perovskite SrTiO3 with 1 La for Sr and 1 Al for Ti in 4 formula units, lowest arrangement found, (110) film at +2% biaxial strain, space group P1, pseudocubic axes a ≤ b; GGA-PBEsol (remark: not checked against measurements; functionals disagree on how polar it is; for one orientation of the dopants; the cell is polar, so this may be a frozen ferroelectric's response; omits the quantum motion that keeps real SrTiO3 non-polar; includes local shifts around the defects); ionic polarization from formal charges: 8.1 μC/cm²
amorphous ternary oxide containing indium and zinc in a mole ratio of 1 to 1, O atom (bonded to 4 In at 2.06 to 2.28 Å), defect-free quenched configuration #2; HSE06 on r2SCAN geometries (remark: such values missed their lab check; a learned potential made the glass); quadrupole coupling C_Q of ¹⁷O: 1.70 MHz
one Ga atom filling a single Zr vacancy 1.1 Å beneath the Si-terminated (021) facet of ZrSi2, axes c < a < b, Ga relaxes off the site; RPBE on rescaled rev-vdW-DF2 geometries (remark: the same calculation in rev-vdW-DF2 missed its lab check on pure metals); substitution energy (Ga taken from gaseous GaH3 minus 3/2 H2, Zr returned to solid Zr): 1.52 eV
an isolated pair of neutral Rh and Tl atoms, lowest electronic state found, spin-unrestricted; scalar-relativistic Hartree-Fock (remark: unlike r2SCAN's); net number of unpaired spins (1.8 Å apart): 2; net number of unpaired spins (2 Å apart): 2
gas-phase reaction BH2(NMe2) → BH + HNMe2; ωB97M-V//PBE0-D3(BJ) (remark: not checked against measurements; the saddle lies below the separated products; the program warned about an electronic state); activation enthalpy at 298 K (one step): 440.3 kJ/mol; Gibbs energy of activation at 298 K and 1 bar (one step): 436 kJ/mol; Gibbs energy of activation at 500 K and 1 bar (one step): 433 kJ/mol; Gibbs energy of activation at 700 K and 1 bar (one step): 431 kJ/mol
SiF2N(CH3)2/C54-TiSi2(111) (Si-terminated); r2SCAN+rVV10//rev-vdW-DF2 (remark: the same calculation in rev-vdW-DF2 missed its lab check); formation energy (against CH4(g), NH3(g), SiH4(g), HF(g) and H2(g)): -2.30 eV
Zr4Al3 in P6/mmm, off-center Cl on Al's site; RPBE + defect scattering theory (remark: not checked against measurements; it's magnetic in only some functionals); residual resistivity in the dilute limit (averaged over directions): 43.1 μΩ cm per at.%
one Mo adatom on free-standing monolayer h-BN with a four-atom hole (one N and its three neighbours) whose 6 rim atoms are replaced by O, saddle-point geometry for through-sheet diffusion; r2SCAN+rVV10 (remark: the top is a crossing of two electronic states); deformation energy of the sheet: 0.10 eV
polar orthorhombic (Pca21) ZrO2 with Y on 6.25% of the cation sites and compensating vacancies on 1.56% of the O sites, clamped to the polar phase's (001) plane at +3% biaxial strain, in its own lowest orientation, one quasi-random Zr30Y2O63 cell; HSE06 on r2SCAN+rVV10 geometries (remark: not checked against measurements); highest filled level relative to the polar Pca21 film's (aligned at the anions): -0.02 eV; lowest empty level relative to the polar Pca21 film's (aligned at the anions): 0.04 eV
clean NiAl(110) slab, surface Al atom (bonded to 6 Ni and 2 Al, and to 2 F of the adsorbate; 0.5 Å above the adsorbate-free surface's top heavy atom) beside reacted WF6 (split into F5W (on Al and Ni) and F (on Al)), surface coverage 1.08 nm⁻²; PBEsol ΔSCF on r2SCAN+rVV10 geometries (remark: its lab check passed, but had no case like this; its calibration, in a metal, may not carry over; other products may be lower); core-level Al 2p3/2 binding energy (from the Fermi level, calibrated to one measured line): 73.60 eV
am-InGaZnO4, O atom (bonded to 2 Ga and 1 Zn; 3.29 Å from the defect) at an O vacancy holding one H (charge -1; as H on metal; the missing O was bonded to 2 Ga and 1 Zn; nearest metals Ga at 1.9 Å, Zn at 2.5 Å, Ga at 2.9 Å, Ga at 3.1 Å and In at 3.6 Å); r2SCAN meta-GGA (remark: such values missed their lab check; a learned potential made the glass; metals trap two of the electrons, and in HSE06 such forms are almost never as stable as charge +1; includes a lasting rearrangement of the glass); quadrupole coupling C_Q of ¹⁷O: 6.30 MHz; field-gradient asymmetry η: 0.40
alpha-quartz silica in P3221, no. 154, Ir(Si) center, q = 0, S = 3/2, approximately C1 symmetry; r2SCAN on HSE06 geometries; net spin on all the Ir atoms: 1.83 electrons; net spin on all the O atoms: 1.13 electrons; net spin on all the Si atoms: 0.04 electrons
N at the grain boundary of a Σ3 (112)[1-10] symmetric tilt bicrystal of fcc Cu, 1.6 at/nm² of solute; GGA-PBEsol (remark: the same calculation in r2SCAN missed its lab check); segregation energy from its most stable site in bulk Cu (negative if bound) (most stable site): -0.37 eV
gas-phase reaction MoO2Br2 + SiH(NH2)3 → MoH(O)(OSi(NH2)3)Br2, second reactant: a molecular model of a hydride on nitride; surface modeled: silicon nitride; r2SCAN-D4//ωB97X-D3(BJ) (ωB97X-V for some structures) (remark: not checked against measurements; another of the model's groups binds in the highest saddle, which may lie too low); activation enthalpy at 298 K (from separated reactants, singlet path): 11.2 kJ/mol
amorphous In-Ga-Zn oxide (In:Ga:Zn = 1:1:4), O atom (bonded to 2 In and 2 Zn; 3.92 Å from the defect) at an O vacancy holding one H (charge -1; as H on metal; the missing O was bonded to 1 In, 1 Ga and 2 Zn; nearest metals Zn at 1.6 Å, In at 1.6 Å, Zn at 2.1 Å, Zn at 2.4 Å and Ga at 2.9 Å); LAK on r2SCAN geometries (remark: such values missed their lab check; a learned potential made the glass; it may ionize in a larger cell; metals trap two of the electrons, and in HSE06 such forms are almost never as stable as charge +1); quadrupole coupling C_Q of ¹⁷O: -3.95 MHz
gaseous GaMe3(PMe3), name: trimethyl(trimethylphosphine)gallium; binary-encounter-Bethe (BEB) theory on Hartree-Fock orbitals with an ωB97M-V threshold (remark: not checked against measurements); electron-impact ionization rate coefficient (Maxwellian electrons, kT = 2 eV): 8.2e-16 m³/s; electron-impact ionization rate coefficient (Maxwellian electrons, kT = 3 eV): 5.7e-15 m³/s; electron-impact ionization rate coefficient (Maxwellian electrons, kT = 5 eV): 3.4e-14 m³/s; electron-impact ionization rate coefficient (Maxwellian electrons, kT = 10 eV): 1.7e-13 m³/s
perovskite compound SrHfO3, biaxially strained (001) film, ε = +2%, Pnma structure, apc ≤ bpc, single domain, clamped (constant strain), T = 0 K; r2SCAN+rVV10 with PBEsol's Born charges and ε∞ (remark: not checked against measurements); mean static permittivity: 34.2; static permittivity normal to the film: 25.7; static permittivity along a: 38.4; static permittivity along b: 38.4; static permittivity along c: 25.7
gas-phase reaction Si(NCO)(OMe)3 → Si(OMe)3 + NCO; ωB97M-V//PBE0-D3(BJ) (remark: not checked against measurements); bond dissociation enthalpy at 298 K: 541.1 kJ/mol; Gibbs energy of reaction at 298 K and 1 bar: 493 kJ/mol; Gibbs energy of reaction at 500 K and 1 bar: 459 kJ/mol; Gibbs energy of reaction at 700 K and 1 bar: 425 kJ/mol
Si28B6P4O75 model of BPSG with three B and two P for every 14 Si, reaction P-O + NH3 → P-NH2 + H-O of one molecule with one P-O bond, at one typical 1.58 Å bond of the attacked PO4 unit, leaving O attached to 1 B and 1 P, its other bond at 140° to this one; r2SCAN on r2SCAN+rVV10 geometries (remark: barely checked against measurements; the glass is a bond-switching model; other bonds change too; probably about 0.2 eV too low, to judge by coupled cluster on molecules; includes the molecule's move from another atom, where it may react more easily); activation barrier (from the molecule's lowest state beside the bond): 2.43 eV
tmeda adsorbed on Ni/Si-terminated NiSi(010) (axes b < a < c), tmeda: tetramethylethylenediamine; rev-vdW-DF2 (remark: this method missed its lab check); adsorption energy (negative if bound): -1.53 eV; formation energy (against CH4(g), NH3(g) and H2(g)): 4.21 eV
anatase-phase TiO2 doped with 3 Ti-site and 1 interstitial Ga per 16-formula-unit cell, stress-free P1 cell, most stable atomic arrangement found, axes from the ideal anatase lattice (a ≤ b), evaluated for a single domain at 0 K with strain clamped; DFT-LDA (remark: the same calculation in r2SCAN+rVV10 missed its lab check); permittivity between fields of ±1 MV/cm (along b): 59.2; polarization induced by 1 MV/cm (along b, in the stiffer sense): 5.15 μC/cm²; energy density stored at 1 MV/cm (along b, in the stiffer sense): 2.59 J/cm³; polarization induced by 1 MV/cm (along b, in the softer sense): 5.16 μC/cm²; energy density stored at 1 MV/cm (along b, in the softer sense): 2.63 J/cm³
hydroxylated bixbyite In2O3(111), with 3.4 bridging OH per nm², reaction O-H* + In(acac)3 → O-In(acac)2* + Hacac (first ligand exchange), 1.78 nm² cell; HSE06-D3(BJ)//r2SCAN+rVV10 (remark: not checked against measurements); adsorption energy before reaction (negative if bound): -2.07 eV; reaction energy (from the separated reactants to the separated products): -0.66 eV; reaction energy (from the separated reactants to the separated products, at the best site found): -1.38 eV; reaction energy (from the separated reactants to the adsorbed products, before desorption): -1.78 eV; desorption energy of the gaseous product: 1.12 eV
hydrogen-occupied oxygen vacancy (one H) in a-In-Ga-Zn-O, metal atomic ratio In:Ga:Zn = 1:1:2, mean over sites, Fermi level at the conduction band minimum, against ½O2 and ½H2; HISS (remark: a learned potential made the glass; not checked against measurements; some of its traps are shallow in r2SCAN, and may ionise in a larger cell); formation energy (charge -1): 4.40 eV
diamond cubic Si in Fd-3m, Cu on Si's site; G₀W₀@r2SCAN + r2SCAN relaxation energies (remark: less sure for a partly filled d or f shell; a charge may not be stable; not converged with the cell's size; not checked against measurements); transition level above valence band (-1/-2): 1.14 eV; vs lab value: Si (Fd-3m): defect level below the conduction band = 0.16 eV (for Cu, double acceptor, substitutional)
Zn4NaSb3 in P63/mmc, no. 194, at the r2SCAN equilibrium geometry; GGA-PBEsol (remark: its Fermi surface is small, so slight doping could change this greatly; it has a gap, or nearly one, in some functional, so may be no metal); product ρλ of resistivity and mean free path (constant mean free path, along a): 200 ×10⁻¹⁶ Ω m²; product ρλ of resistivity and mean free path (constant mean free path, along c): 1130 ×10⁻¹⁶ Ω m²; product ρλ of resistivity and mean free path (constant mean free path, from the conductivity's mean over directions): 275 ×10⁻¹⁶ Ω m²
monoclinic HfO2 (P21/c), epitaxially strained to the (001) plane of the polar phase at -2% biaxial strain, in its own lowest-energy orientation; r2SCAN+rVV10; mean Bader charge of Hf: 2.71 e; mean Bader charge of O: -1.36 e
gas-phase GeH2(NH3) fragmenting into GeH(NH3) and atomic hydrogen; B2GP-PLYP-D3(BJ)//ωB97X-D3(BJ) (remark: not checked against measurements); bond dissociation energy at 0 K: 2.94 eV
an isolated pair of neutral Nb and Te atoms, lowest electronic state found, relative to the separate atoms; scalar-relativistic PBE0 (remark: not checked against measurements); interaction energy (2.4 Å apart): -3.678 eV
Al7BN8 in Cm, no. 8, Sb(Al) center, at the 4b lattice site of an ordered alloy, with 4 nitrogen neighbours averaging 1.90 Å from the site, grown to favour this defect most, with antimony at a chemical potential of 0 eV and aluminum at -2.23 eV, taking the pure elements as zero; r2SCAN with HSE06 band edges (remark: the host itself is unstable; the chemical potentials are unsure; not checked against measurements); formation energy with Fermi level at valence band top (charge +2): -1.32 eV; formation energy with Fermi level at valence band top (charge +1): 1.44 eV; formation energy with Fermi level at valence band top (charge 0): 4.39 eV; formation energy with Fermi level at valence band top (charge -1): 9.11 eV; formation energy with Fermi level at valence band top (charge -2): 13.43 eV; formation energy with Fermi level at valence band top (charge -3): 18.50 eV
intermediate in the aqueous cleavage of the Si-Si bond of Si(OH)3-SiH2BH3⁻ (a cluster model of boron-doped silicon) by HF, 3 further explicit waters, etchant at 1 mol/L, associative path; at this point: adduct; B3LYP-D4/C-PCM; Si-Si distance (bond to the leaving group): 2.356 Å; Si-F distance (new bond): 1.801 Å; angle between the new bond and the bond to the leaving group: 90 degrees
indium phosphide in F-43m, no. 216, 30° partial dislocation of Shockley type, Burgers vector 1/6⟨112⟩, line along ⟨110⟩, glide plane (111), core structure: glide set, unreconstructed, dipole array with cores 20 Å apart; r2SCAN meta-GGA (remark: this method missed its lab check; the cell has little or no gap, so it may not be converged; the structures' cores lie at unlike spacings); core energy above that of the lowest structure in r2SCAN (mean of the In and P cores): 0.071 eV/Å
complexation equilibrium [InCl(H2O)5]²⁺ + Cl⁻ ⇌ [InCl2(H2O)4]⁺ + H2O in water; ωB97M-V/C-PCM//B3LYP-D4 with no outer waters (remark: the same calculation in ωB97M-V/SMD missed its lab check); log10 of the binding constant at 25 °C: 13.7